Q: What does r2SCAN give for ZrAl8C7 (space group R-3m, rhombohedral)?
A: The rigidity modulus is 131 GPa and the modulus of elasticity is 315 GPa.

Task: estimate the r²SCAN+rVV10 result for Na6BiS2 (space group P-3m1, trigonal).
Answer: rigidity modulus 10 GPa and modulus of elasticity 26 GPa

Q: What does r2SCAN give for Mg5NbRh4 (space group Cmmm, orthorhombic)?
A: The rigidity modulus is 64 GPa and the modulus of elasticity is 157 GPa.

Task: estimate the r²SCAN+rVV10 result for LiIn2AsSe2 (space group I-4m2, tetragonal).
Answer: rigidity modulus 19 GPa and modulus of elasticity 49 GPa

Q: What does r2SCAN give for Dy3Sc2Ga3O12 garnet?
A: The rigidity modulus is 83 GPa and the modulus of elasticity is 214 GPa.

Q: What does r2SCAN give for NaScSn (space group P4/nmm, tetragonal)?
A: The rigidity modulus is 11 GPa and the modulus of elasticity is 29 GPa.

Task: estimate the r²SCAN+rVV10 result for BaSe3S4 (space group P-1, triclinic).
Answer: rigidity modulus 11 GPa and modulus of elasticity 29 GPa

Task: estimate the r²SCAN+rVV10 result for MgZnSe2 (space group Pna21).
Answer: rigidity modulus 21 GPa and modulus of elasticity 57 GPa

Task: estimate the r2SCAN result for LiAgAu2Ti2O6 (space group C2, monoclinic).
Answer: rigidity modulus 49 GPa and modulus of elasticity 130 GPa

Task: estimate the r²SCAN+rVV10 result for YPS4 (space group I4_1/acd, tetragonal).
Answer: rigidity modulus 26 GPa and modulus of elasticity 66 GPa

Q: What does r2SCAN give for NaCaMgZrCo3Si3 (space group P4/nmm, tetragonal)?
A: The rigidity modulus is 37 GPa and the modulus of elasticity is 88 GPa.

Q: What does r2SCAN give for Sn2Ta2O7 (space group P2/c, monoclinic)?
A: The rigidity modulus is 22 GPa and the modulus of elasticity is 55 GPa.